{"compound": "CdI2-type SnSe2", "system": "(0001) biaxial strain, ε_∥ = +2%, ε_⊥ = 0", "method": "PW91", "calculated bandgap [eV]": 0.29, "experiment": "unstrained SnSe2 (P-3m1): band gap = 1.0 eV"}
{"compound": "Mn3Pt intermetallic", "space_group": "P63/mmc, no. 194", "system": "uniaxial [1-100] strain of +3%", "method": "DFT-r2SCAN", "remark": "doubtful: it includes the strain energy of another functional's geometry", "strain energy per atom [meV atom⁻¹]": 1.165}
{"compound": "indium gallium aluminum antimonide InGaAlSb3", "space_group": "Imm2, no. 44", "method": "DFT-PBE", "crystallographic density D_x [g cm⁻³]": 4.963, "mean nearest-neighbour (NN) spacing [Å]": 2.732, "lattice constant a [Å]": 4.496, "cell length b [Å]": 4.500, "c-axis lattice parameter [Å]": 19.08, "mean Sb-site bond distance (CN = 4) [Å]": 2.755}
{"compound": "silver chromium telluride AgCrTe2", "space_group": "R3m, no. 160", "system": "+1% (0001) biaxial strain", "method": "r²SCAN+rVV10", "net spin moment [μB/atom]": 0.75}